Computed values

## hexagonal IrTiSc (space group #189), (10-10) surface plane, 3.8 Å thick
DFT (LDA) results
density of states within about 0.2 eV of the Fermi level: 1.271 states/eV per atom

## monoclinic Ga3InCu (space group #11)
DFT (LDA) results
density of states within about 0.2 eV of the Fermi level: 0.320 states/eV per atom

## orthorhombic AuTa2 (space group #69), (010) surface plane, 10.6 Å thick
HSEsol results
density of states within about 0.2 eV of the Fermi level: 0.682 states/eV per atom

## rhombohedral In2Sc2S (space group #166), (11-20) surface plane, 8.7 Å thick
DFT-PBEsol results
density of states within about 0.2 eV of the Fermi level: 0.729 states/eV per atom

## tetragonal ZnCuHf4 (space group #123)
vdW-DF results
density of states within about 0.2 eV of the Fermi level: 0.732 states/eV per atom

## tetragonal AuNiTaTi (space group #99), (110) surface plane, 9.0 Å thick
TASK results
density of states within about 0.2 eV of the Fermi level: 0.724 states/eV per atom

## orthorhombic InMg2Ba6 (space group #69), (100) surface plane, 9.1 Å thick
r2SCAN+SOC results
density of states within about 0.2 eV of the Fermi level: 0.991 states/eV per atom

## Ru2MoHf3, (110)-oriented film, t ≈ 11 Å, outermost Ru atoms replaced with Ir
DFT (r2SCAN) results
density of states within about 0.2 eV of the Fermi level: 0.838 states/eV per atom

## cubic InAgPdHf (space group #216), (110) surface plane, 7.0 Å thick
hybrid DFT (HSE06) results
remark: doubtful
density of states within about 0.2 eV of the Fermi level: 0.600 states/eV per atom

## tetragonal AgMg3Sr4 (space group #123)
DFT-PBEsol results
density of states within about 0.2 eV of the Fermi level: 0.795 states/eV per atom
shear modulus (Hill average): 13.55 GPa
Young's modulus (Hill average): 34.13 GPa
elastic constant C11: 35.23 GPa
elastic constant C12: 17.40 GPa
elastic constant C13: 18.63 GPa

## tetragonal Sc5GeTe4 (space group #87), (100) surface plane, 4.6 Å thick
r2SCAN+D3(BJ)-ATM+SOC results
density of states within about 0.2 eV of the Fermi level: 0.682 states/eV per atom

## Ti2Nb3N5 (space group C2/m), (001) surface, 14.5 Å film
r2SCAN+D3(BJ)-ATM results
density of states within about 0.2 eV of the Fermi level: 0.368 states/eV per atom